Computed values

## VIr5 (space group Cmmm), (100) surface, 5.7 Å film
HSE12+SOC results
workfunction: 5.11 eV

## (1 0 0)-oriented Ag1 Cu2 Mg1 surface (space group I4/mmm), 9.6 Å film
LDA results
remark: doubtful: the k-mesh, or the interpolation on it, may be too coarse
workfunction: 3.85 eV

## Y5GeTe4, (001) film, about 9 Å thick
PBEsol results
workfunction: 3.11 eV

## TaNi3 (space group P63/mmc), (10-10) surface, 8.8 Å film
PBEsol results
workfunction: 4.68 eV

## NbRh (space group P21/m), (110) surface, 9.5 Å film
GAM results
workfunction: 4.10 eV

## MgB (space group R-3m), (11-20) surface, 6.2 Å film
LDA results
workfunction: 4.25 eV

## (1 0 0)-oriented Ag3 Zr4 surface (space group I4/mmm), 5.0 Å film
r2SCAN results
workfunction: 3.48 eV

## (0 1 0)-oriented Al2 Cu2 Ni1 surface (space group Cm), 7.1 Å film
optB86b-vdW results
workfunction: 4.58 eV